Calculated properties

K₂AgIrCl₆ (P3̄m1, no. 164), uniaxial [11̄00] strain of +1%
functional: r2SCAN
total energy per atom referenced to zero strain: 0.203 meV atom⁻¹
stress along the uniaxial loading direction (positive for tension): 0.231 GPa

ordered In₀.₂₅Ga₀.₂₅Al₀.₅P (Cm, no. 8), -1.5% isotropic strain within the (001) plane
functional: r2SCAN
total energy per atom referenced to zero strain: 4.712 meV atom⁻¹
average in-plane stress (tensile positive): -2.353 GPa

MnRu2Sb (Fm-3m)
functional: HSE06
volume: 14.9 A^3/atom

ZrSn₃S₆Se₂ (R3̄m, no. 166)
functional: PBEsol
calculated smallest valence-to-conduction band gap at the same k-point: 0.435 eV

CsCu (Pm-3m)
functional: r2SCAN
remark: without LO-TO splitting
ω_max(Γ): 72 cm^-1

InAl₂P₂As (Imm2, no. 44)
functional: PET-OMAD-S (machine-learned potential)
isotropic shear modulus μ (Hill approximation): 35.03 GPa
Young's modulus (Voigt–Reuss–Hill average): 90.31 GPa
Poisson's ratio from the Hill-averaged bulk and shear moduli: 0.289
empirically predicted hardness HV: 5.290 GPa
longitudinal sound speed in the polycrystalline material: 5.631 km s⁻¹
S-wave velocity of the polycrystalline material: 3.067 km s⁻¹

WPd₄ (I4/m, no. 87), using the WNi₄ cell parameters
functional: PBEsol
DOS within ~0.2 eV of EF: 0.554 states/eV per atom
ħω_p (directional average): 4.901 eV
ħω_p,ab: 4.796 eV
unscreened plasma frequency along c: 5.104 eV
⟨ρλ⟩ (orientational average): 9.896 10⁻¹⁶ Ω m²
in-plane ρ0 × λ (⊥ c): 10.37 10⁻¹⁶ Ω m²

Cs₂AgSb (Cmcm, no. 63)
functional: PBEsol
formation energy: -0.39 eV per atom

TiMn₂O₆ (P3̄1m, no. 162)
functional: r2SCAN+rVV10
remark: not the ground state
calculated band gap: 1.49 eV

TaPt3 (Pm-3m)
functional: PET-OMat-S (machine-learned potential)
formation energy: -0.57 eV per atom

SrInAlTe₂Se₂ (Pnc2, no. 30)
functional: r2SCAN
average high-frequency dielectric constant: 6.317
mean long-wavelength refractive index: 2.513

In₂Ga₃BSb₆ (Pmm2, no. 25)
functional: AM05
DOS within ~0.4 eV of EF: 0.090 states/eV per atom

SrLa₂Se₃ (P3̄m1, no. 164)
functional: r2SCAN
DOS within ~0.2 eV of EF: 0.413 states/eV per atom
ħω_p (directional average): 2.785 eV
ħω_p,ab: 3.273 eV
unscreened plasma frequency along c: 1.358 eV
⟨ρλ⟩ (orientational average): 31.41 10⁻¹⁶ Ω m²
c-axis resistivity scaling figure of merit (ρ0λ): 108.3 10⁻¹⁶ Ω m²

Na₂TaBiO₆ (R3, no. 146)
functional: r2SCAN
calculated smallest valence-to-conduction band gap at the same k-point: 2.132 eV

Ba₂Ag₂SeTeF₂ (P4mm, no. 99)
functional: PET-MAD-S 1.6 (machine-learned potential)
volume: 23.8 A^3/atom

ordered Ga₀.₂Al₀.₈N (I4/m, no. 87), uniaxial [001] strain of +1%
functional: GW (G0W0@r2SCAN)
calculated smallest valence-to-conduction band gap at the same k-point: 5.573 eV

As4Se3Te3 (Cm), -2% biaxial strain in the (100) plane
functional: PET-OMAD-S+D3(BJ) (machine-learned potential)
remark: without LO-TO splitting
ω_max(Γ): 229 cm^-1

BeZnGe₂N₄ (I4̄, no. 82)
functional: PBEsol
bulk modulus: 190 GPa

TaTi₂SiC₄ (P3m1, no. 156), under uniaxial strain of -2.4% in the [0001] direction, other dimensions fixed
functional: HSEsol
calculated band gap: 0.00 eV

Cu₂NiIn (P4/mmm, no. 123)
functional: MACE-MPA-0 (machine-learned potential)
lowest optical phonon frequency at Γ (imaginary shown as negative): 100.3 cm^-1

CaPb₂BrCl₅ (Cm, no. 8)
functional: r2SCAN+rVV10
volume: 29.5 A^3/atom

CaPd₂AsP₃ (Imm2, no. 44)
functional: r2SCAN
largest Pd–ligand distance in the first coordination shell: 2.745 Å

GdTeF (P4/nmm, no. 129)
functional: B3LYP
maximum atom-resolved spin moment: 6.868 Bohr magnetons

LiAgSe (Cmme, no. 67)
functional: PBEsol
calculated smallest valence-to-conduction band gap at the same k-point: 2.153 eV